Simulation summary

- tetragonal scandium indium nitride Sc3In2N5 (I4/mmm, no. 139), +2.25% strain along [001], no Poisson relaxation: SevenNet-0 (machine-learned potential) strain energy per atom 5.709 meV per atom, uniaxial stress (tension positive) 6.460 GPa
- wurtzite cadmium sulfide, (0001) plane strained biaxially by +0.75%: SevenNet-0 (machine-learned potential) strain energy per atom 0.731 meV per atom, average in-plane normal stress (+ tensile, − compressive) 0.586 GPa
- orthorhombic gallium aluminum nitride Ga3AlN4 (Amm2, no. 38), +1% [010] uniaxial strain: MACE-MPA-0 (machine-learned potential) strain energy per atom 0.905 meV per atom, uniaxial stress (tension positive) 2.530 GPa
- Ti2N2O (Cmc21), +1.2% shear strain between [100] and [001]: GGA-PBE strain energy per atom 0.186 meV per atom, shear stress 0.281 GPa
- AuCuCd2Pb2 (F222), +3% uniaxial strain along [001], other dimensions held: PET-OMAD-S (machine-learned potential) strain energy per atom 3.552 meV per atom, uniaxial stress (tension positive) 1.725 GPa
- Mo2SeS3, 2D sheet, under an in-plane biaxial strain of -0.8%: LDA strain energy per atom 2.323 meV per atom, avg. in-plane σ2D (tension > 0) -1.424 N/m
- NaFeO2 (C2/m), -2% uniaxial strain along [001]: r²SCAN (remark: doubtful) strain energy per atom 2.656 meV per atom, uniaxial stress (tension positive) -4.158 GPa
- LaFePtGe2 (I-4m2), -3% biaxial strain in the (001) plane: MACE-MPA-0 (machine-learned potential) strain energy per atom 13.07 meV per atom, average in-plane normal stress (+ tensile, − compressive) -3.924 GPa
- tetragonal In2PAs (P-4m2, no. 115), +1.5% [110]/[001] shear strain: GGA-PBEsol strain energy per atom 0.704 meV per atom, shear stress 0.555 GPa
- orthorhombic Hg4SeTe2S (Aem2, no. 39), -2.25% (001) biaxial strain, out-of-plane dimension fixed: SevenNet-0 (machine-learned potential) strain energy per atom 8.019 meV per atom, average in-plane normal stress (+ tensile, − compressive) -1.848 GPa
- tungsten molybdenum telluride WMoTe4, 2D sheet, under an in-plane biaxial strain of +1%: Stillinger-Weber (force field) strain energy per atom 2.354 meV per atom, avg. in-plane σ2D (tension > 0) 1.006 N/m
- tetragonal lead hafnium titanium oxide Pb2HfTiO6 (P4mm, no. 99), +3% (001) biaxial strain, out-of-plane dimension fixed: LDA strain energy per atom 24.70 meV per atom, average in-plane normal stress (+ tensile, − compressive) 9.871 GPa
- rhombohedral In4NP3 (R3m, no. 160), -1% [1-100] uniaxial strain: MACE-MPA-0+D3(BJ) (machine-learned potential) strain energy per atom 0.585 meV per atom, uniaxial stress (tension positive) -0.812 GPa
- double perovskite Cs2AgInF6 (Fm-3m, no. 225), -1.5% [001] uniaxial strain: r²SCAN strain energy per atom 0.773 meV per atom, uniaxial stress (tension positive) -0.786 GPa
- rhombohedral yttrium orthoaluminate (YAlO3) (R-3c, no. 167), +3.38% [0001]/[1-100] shear strain: PET-OMat-S (machine-learned potential) strain energy per atom 3.990 meV per atom, shear stress 3.671 GPa
- trigonal CdZn5S4Se2 (P3m1, no. 156), +0.8% [1-100] uniaxial strain: MACE-MPA-0+D3(BJ) (machine-learned potential) strain energy per atom 0.311 meV per atom, uniaxial stress (tension positive) 0.574 GPa
- PbS2 (I4/mcm), -0.5% biaxial strain in the (100) plane: SCAN strain energy per atom 0.270 meV per atom, average in-plane normal stress (+ tensile, − compressive) -0.364 GPa
- elpasolite CLYC, +1% [110] uniaxial strain: r²SCAN strain energy per atom 0.285 meV per atom, uniaxial stress (tension positive) 0.311 GPa
- Ba2TiRuO6 (P4/mmm), -3% biaxial strain in the (001) plane: GGA-PBEsol (remark: doubtful) strain energy per atom 29.38 meV per atom
- rhombohedral Zn2AsI (R3m, no. 160), +2% (0001) biaxial strain, out-of-plane dimension fixed: GGA-PBEsol strain energy per atom 7.322 meV per atom, average in-plane normal stress (+ tensile, − compressive) 2.219 GPa
- monoclinic Zn2GeSiN4 (P21, no. 4), (001) plane strained biaxially by -0.5%: LDA strain energy per atom 0.726 meV per atom, average in-plane normal stress (+ tensile, − compressive) -2.049 GPa
- hexagonal Li6PBi (P-6m2, no. 187), (0001) plane strained biaxially by -0.75%: GGA-PBEsol strain energy per atom 0.628 meV per atom, average in-plane normal stress (+ tensile, − compressive) -0.777 GPa
- monoclinic strontium dialuminate (SrAl4O7) (C2/c, no. 15), -3.6% [100] uniaxial strain: GGA-PBEsol strain energy per atom 7.434 meV per atom, uniaxial stress (tension positive) -4.807 GPa
- zinc-blende gallium arsenide (F-43m, no. 216), -2.4% (001) biaxial strain, out-of-plane dimension fixed: Tersoff (force field) strain energy per atom 14.86 meV per atom, average in-plane normal stress (+ tensile, − compressive) -4.638 GPa